Computed values

- BaBrHO [Pnma, no. 62], Br antisite on the O site (Br<sub>O</sub>): HSE06 hybrid DFT (1+/1-) level relative to the valence band maximum 4.15 eV, (1+/1-) level's depth below the conduction band minimum 1.60 eV
- GaSb [F-43m, no. 216], In<sub>i</sub> diffusion, zinc-blende, 1+ charge state: r2SCAN meta-GGA E<sub>m</sub> (3D) 1.41 eV
- Al<sub>2</sub>SiTe [I-42d, no. 122], (110) face, Al termination above SiTe: r2SCAN+rVV10 unoccupied surface-state depth (E<sub>c</sub> − E<sub>ss</sub>) 0.38 eV, half the trace of the surface stress tensor (tensile positive) 0.7 N/m
- BaNbF7 [P21/m], (001) surface, ending in F over F: r2SCAN meta-GGA energy of filled surface states above the top of the valence band 0.47 eV, half the trace of the surface stress tensor (tensile positive) 0.8 N/m
- Cu2Ga2TeSe3 [C2], (110) surface, ending in Te over Ga, from the bulk band edges: r2SCAN meta-GGA electron affinity χ 4.29 eV
- Al<sub>0.75</sub>Mo<sub>0.25</sub>N [P6<sub>3</sub>mc, no. 186], chemically disordered alloy: r2SCAN meta-GGA average volume per atom 11.1 Å^3/atom
- Al<sub>2</sub>CaTe<sub>4</sub> [P4/nbm, no. 125], H in an interstitial position (H<sub>i</sub>): HSE06 hybrid DFT (1+/1-) level relative to the valence band maximum 1.26 eV, (1+/1-) level's depth below the conduction band minimum 0.72 eV
- Ga<sub>2</sub>MgS<sub>2</sub>Se<sub>2</sub> [R-3m, no. 166], Ga-site vacancy (V<sub>Ga</sub>): HSE06 hybrid DFT (2+/1+) level relative to the valence band maximum 0.00 eV, (2+/1+) level's depth below the conduction band minimum 2.38 eV, (1+/1-) level relative to the valence band maximum 1.17 eV, (1+/1-) level's depth below the conduction band minimum 1.21 eV, (1-/3-) level relative to the valence band maximum 2.00 eV, (1-/3-) level's depth below the conduction band minimum 0.38 eV
- wurtzite GaN, Ca–Fe complex (Ca<sub>Ga</sub>–Fe<sub>Ga</sub>): HSE06 hybrid DFT spin magnetic moment in the +1 charge state 5 Bohr magnetons, spin magnetic moment in the 0 charge state 4 Bohr magnetons, spin magnetic moment in the -1 charge state 5 Bohr magnetons
- molybdenite (MoS<sub>2</sub>) [P6<sub>3</sub>/mmc, no. 194], Be-on-Mo substitution (Be<sub>Mo</sub>): HSE06 hybrid DFT (remark: further charges may be stable) no-phonon line energy for electron trapping by the defect in charge state 0 1.06 eV, structural relaxation energy after a defect of charge 0 captures an electron 0.03 eV, peak photon energy emitted if electron capture by the 0 charge state is radiative 1.03 eV, luminescence band width at room temperature for capture of an electron by the defect with charge 0 0.09 eV
- Cd<sub>2</sub>S<sub>3</sub>Zn [Imm2, no. 44], Zn antisite on the Cd site (Zn<sub>Cd</sub>), optimal growth conditions for forming the defect: r2SCAN with HSE06 band edges ΔE<sub>f</sub>(q = +2) with the Fermi energy at the VBM 0.92 eV, ΔE<sub>f</sub>(q = 0) with the Fermi energy at the VBM 0.05 eV
- F<sub>2</sub>NiPt [R-3m, no. 166], (01-15) face, F termination above Ni and, on the other side, Pt termination above F: r2SCAN+rVV10 averaged surface energy E<sub>surf</sub> 0.38 J/m2, half the trace of the mean surface stress tensor (tensile positive) -0.8 N/m